Computed values

Compound & Symmetry & System & Theory & Mean outward NN displacement Δr around the defect [Å] & Maximum change in position of a host atom [Å] \\
\hline
HfAs & R3m & neutral As vacancy (site 2 of 2), 28-atom cell & r²SCAN & -0.098 & 0.151 \\
Ir2TaZr & P4/mmm & neutral zirconium on the tantalum site (ZrTa), periodic cell with 32 atoms & r²SCAN & 0.038 & 0.065 \\
InNiRhMg & F-43m & neutral indium on the nickel site (InNi), periodic cell with 32 atoms & r²SCAN & 0.129 & 0.132 \\
Zn2HgCd3Te6 & Pm & neutral vacancy on the tellurium sublattice (VTe) (next to 2 Cd, 1 Hg and 1 Zn), periodic cell with 24 atoms & r²SCAN & -0.242 & 2.030 \\
CoIrSr2Si2 & P-4m2 & neutral iridium on the silicon site (IrSi), periodic cell with 24 atoms & r²SCAN & -0.048 & 0.091 \\
LuLa5O9 & P3m1 & neutral vacancy on the oxygen sublattice (VO) (site 1 of 9), periodic cell with 45 atoms & GGA-PBEsol & 0.117 & 0.140 \\
GeSiC & P1 & neutral silicon on the germanium site (SiGe) (site 4 of 4), periodic cell with 48 atoms & r²SCAN & -0.071 & 0.072 \\
NbTa2B6 & P-31m & neutral vacancy on the tantalum sublattice (VTa), periodic cell with 27 atoms & r²SCAN & -0.050 & 0.064 \\
ordered Ta0.2Nb0.8W & P4/mmm & neutral niobium on the tungsten site (NbW) (site 2 of 3), periodic cell with 40 atoms & r²SCAN & 0.020 & 0.020 \\
Cu3Pd4As & I4/mmm & neutral palladium on the copper site (PdCu) (next to 1 As, 5 Cu and 8 Pd), periodic cell with 32 atoms & r²SCAN & 0.035 & 0.175 \\
ordered Hg0.6Zn0.4Se & Cm & neutral vacancy on the mercury sublattice (VHg) (site 2 of 3), periodic cell with 30 atoms & r²SCAN & -0.241 & 0.282 \\
Ir4Ta3ZrSi4 & Pm & neutral vacancy on the iridium sublattice (VIr) (site 3 of 4), periodic cell with 24 atoms & r²SCAN & -0.133 & 0.145 \\